First-principles data

* CaSc3Al8 [R3m]: DFT-r2SCAN shortest Al–Al distance 2.67 Å, minimum scandium–aluminum bond distance d_min 3.09 Å, minimum calcium–aluminum bond distance d_min 3.18 Å
* EuAu2(SO4)4 [C2/m]: DFT-r2SCAN minimum sulfur–oxygen bond distance d_min 1.45 Å, minimum gold–oxygen bond distance d_min 2.00 Å, minimum europium–oxygen bond distance d_min 2.48 Å
* ZrCo2Ni [Cmcm]: DFT-r2SCAN minimum cobalt–nickel bond distance d_min 2.48 Å, minimum zirconium–nickel bond distance d_min 2.54 Å
* MgZrRh [Pnma]: DFT-r2SCAN minimum magnesium–rhodium bond distance d_min 2.66 Å, minimum zirconium–rhodium bond distance d_min 2.66 Å
* NaSn2 [C2/m]: DFT-r2SCAN shortest Sn–Sn distance 2.86 Å, minimum sodium–tin bond distance d_min 3.14 Å
* Li4PtHfO6 [C2]: DFT-r2SCAN minimum lithium–oxygen bond distance d_min 2.04 Å, minimum platinum–oxygen bond distance d_min 2.04 Å, minimum hafnium–oxygen bond distance d_min 2.09 Å
* HfRhAl [P-62m]: DFT-r2SCAN minimum rhodium–aluminum bond distance d_min 2.52 Å, minimum hafnium–rhodium bond distance d_min 2.76 Å
* C15H15IN2O4 [Cc]: r²SCAN+rVV10 minimum carbon–iodine bond distance d_min 2.10 Å
* K4MnBr6 [R-3c]: r²SCAN+U+rVV10 minimum manganese–bromine bond distance d_min 2.72 Å, minimum potassium–bromine bond distance d_min 3.19 Å
* LaPt2CuGa [I-4m2]: DFT-r2SCAN minimum platinum–copper bond distance d_min 2.55 Å, minimum platinum–gallium bond distance d_min 2.55 Å, minimum lanthanum–platinum bond distance d_min 3.19 Å
* CuFe(PO4)2 [P21/m]: r²SCAN+U minimum phosphorus–oxygen bond distance d_min 1.50 Å, minimum copper–oxygen bond distance d_min 1.80 Å, minimum iron–oxygen bond distance d_min 1.94 Å
* La8Ag2In [C2/m]: DFT-r2SCAN minimum lanthanum–silver bond distance d_min 3.16 Å, minimum lanthanum–indium bond distance d_min 3.32 Å
* La2Y2Ag [I4/mmm]: DFT-r2SCAN minimum yttrium–silver bond distance d_min 3.15 Å, shortest La–La distance 3.69 Å
* Y2PtAg [Pmc21]: DFT-r2SCAN minimum platinum–silver bond distance d_min 2.91 Å, minimum yttrium–platinum bond distance d_min 2.93 Å, minimum yttrium–silver bond distance d_min 3.01 Å
* BaZnSb2 [P4/nmm]: r²SCAN+rVV10 minimum zinc–antimony bond distance d_min 2.74 Å, shortest Sb–Sb distance 3.14 Å, minimum barium–antimony bond distance d_min 3.53 Å
* NaBa2Cu3S5 [C2/m]: DFT-r2SCAN shortest S–S distance 2.11 Å, minimum copper–sulfur bond distance d_min 2.38 Å, minimum sodium–sulfur bond distance d_min 2.86 Å, minimum barium–sulfur bond distance d_min 3.10 Å
* RbMg4Mn6O15 [Im-3m]: r²SCAN+U minimum manganese–oxygen bond distance d_min 1.92 Å, minimum magnesium–oxygen bond distance d_min 2.09 Å, minimum rubidium–oxygen bond distance d_min 3.16 Å
* ordered Mg1.5Hg1.5Pd [P-62m]: DFT-r2SCAN minimum magnesium–palladium bond distance d_min 2.73 Å, minimum palladium–mercury bond distance d_min 2.87 Å
* Ag2Ni2AsO6 [C2/m]: r²SCAN+U minimum arsenic–oxygen bond distance d_min 1.81 Å, minimum nickel–oxygen bond distance d_min 2.02 Å, minimum silver–oxygen bond distance d_min 2.10 Å
* Ba4RhAsI2 [P2/m]: r²SCAN+rVV10 minimum barium–rhodium bond distance d_min 3.06 Å, minimum barium–arsenic bond distance d_min 3.20 Å, minimum barium–iodine bond distance d_min 3.63 Å
* CaAl2Te4 [Cccm]: r²SCAN+rVV10 minimum aluminum–tellurium bond distance d_min 2.62 Å, minimum calcium–tellurium bond distance d_min 3.38 Å
* TaRuRhGa [I-4m2]: DFT-r2SCAN minimum ruthenium–gallium bond distance d_min 2.68 Å, minimum tantalum–rhodium bond distance d_min 2.68 Å, minimum tantalum–ruthenium bond distance d_min 2.68 Å
* La3Pt4Zn4 [Immm]: DFT-r2SCAN minimum platinum–zinc bond distance d_min 2.60 Å, minimum lanthanum–platinum bond distance d_min 3.04 Å
* TiAu3Zn2 [P4/mmm]: DFT-r2SCAN minimum gold–zinc bond distance d_min 2.73 Å, minimum titanium–gold bond distance d_min 2.82 Å
* C13H22O3 [P21]: r²SCAN+rVV10 minimum hydrogen–oxygen bond distance d_min 0.98 Å, minimum carbon–hydrogen bond distance d_min 1.09 Å, minimum carbon–oxygen bond distance d_min 1.22 Å, shortest C–C distance 1.49 Å
* Rb4RhO5 [I4]: DFT-r2SCAN minimum rhodium–oxygen bond distance d_min 1.83 Å, minimum rubidium–oxygen bond distance d_min 2.73 Å
* Sr3Ni2Cu2P4 [P-3m1]: DFT-r2SCAN minimum nickel–phosphorus bond distance d_min 2.15 Å, minimum copper–phosphorus bond distance d_min 2.29 Å, minimum strontium–phosphorus bond distance d_min 3.03 Å
* Mg4ZrAu5 [P4/mmm]: DFT-r2SCAN minimum magnesium–gold bond distance d_min 2.83 Å, minimum zirconium–gold bond distance d_min 2.96 Å
* Sc4N3F2 [C2/m]: DFT-r2SCAN minimum scandium–nitrogen bond distance d_min 2.10 Å, minimum scandium–fluorine bond distance d_min 2.24 Å
* CsKPo2 [P-6m2]: r²SCAN+rVV10 shortest Po–Po distance 2.98 Å, minimum potassium–polonium bond distance d_min 3.69 Å, minimum cesium–polonium bond distance d_min 3.90 Å
* SrCaF4 [P4/mmm]: DFT-r2SCAN minimum calcium–fluorine bond distance d_min 2.39 Å, minimum strontium–fluorine bond distance d_min 2.48 Å
* TlScSeS [R3m]: r²SCAN+rVV10 minimum scandium–sulfur bond distance d_min 2.60 Å, minimum scandium–selenium bond distance d_min 2.72 Å, minimum thallium–selenium bond distance d_min 3.19 Å